fcc calcium
functional: DFT-r2SCAN
remark: not checked against measurements
fraction of the Fermi surface area on open sheets: 49 %
closed electron pocket share of the Fermi surface area: 51 %

AlScAu₂ (No. 225)
functional: DFT-r2SCAN
remark: not checked against measurements; the lattice has imaginary phonons at 295 K in one or more functionals
contribution of closed hole sheets to the total Fermi surface area: 61 %
closed electron pocket share of the Fermi surface area: 39 %

Ti₃B₄ (No. 71)
functional: DFT-r2SCAN
remark: not checked against measurements
fraction of the Fermi surface area on open sheets: 88 %
contribution of closed hole sheets to the total Fermi surface area: 9 %
closed electron pocket share of the Fermi surface area: 3 %

PdLi₂ (No. 191)
functional: DFT-r2SCAN
remark: not checked against measurements; the lattice has imaginary phonons at 295 K in one or more functionals
fraction of the Fermi surface area on open sheets: 93 %
closed electron pocket share of the Fermi surface area: 7 %

Heusler AlZrPd₂ (No. 225)
functional: DFT-r2SCAN
remark: not checked against measurements; the lattice has imaginary phonons at 295 K in one or more functionals
fraction of the Fermi surface area on open sheets: 76 %
closed electron pocket share of the Fermi surface area: 13 %
contribution of closed hole sheets to the total Fermi surface area: 11 %

ZrCo2Si2 (I4/mmm)
functional: DFT-r2SCAN
remark: not checked against measurements
closed electron pocket share of the Fermi surface area: 51 %
contribution of closed hole sheets to the total Fermi surface area: 49 %

ZnRh (No. 221)
functional: DFT-r2SCAN
remark: not checked against measurements
contribution of closed hole sheets to the total Fermi surface area: 100 %

CaNi2Si2 (I4/mmm)
functional: DFT-r2SCAN
remark: not checked against measurements
fraction of the Fermi surface area on open sheets: 93 %
contribution of closed hole sheets to the total Fermi surface area: 7 %

FeB-type hafnium monosilicide
functional: DFT-r2SCAN
remark: not checked against measurements
closed electron pocket share of the Fermi surface area: 59 %
contribution of closed hole sheets to the total Fermi surface area: 40 %

L12 TaIr3 (Pm-3m)
functional: DFT-r2SCAN
remark: not checked against measurements
contribution of closed hole sheets to the total Fermi surface area: 51 %
closed electron pocket share of the Fermi surface area: 49 %

gamma-titanium aluminide (No. 123)
functional: DFT-r2SCAN
remark: not checked against measurements
fraction of the Fermi surface area on open sheets: 95 %
closed electron pocket share of the Fermi surface area: 3 %
contribution of closed hole sheets to the total Fermi surface area: 2 %

Ga₂RuLi (No. 225)
functional: DFT-r2SCAN
remark: not checked against measurements
fraction of the Fermi surface area on open sheets: 47 %
contribution of closed hole sheets to the total Fermi surface area: 22 %
closed electron pocket share of the Fermi surface area: 30 %

body-centered cubic molybdenum
functional: DFT-r2SCAN
remark: not checked against measurements
closed electron pocket share of the Fermi surface area: 50 %
contribution of closed hole sheets to the total Fermi surface area: 50 %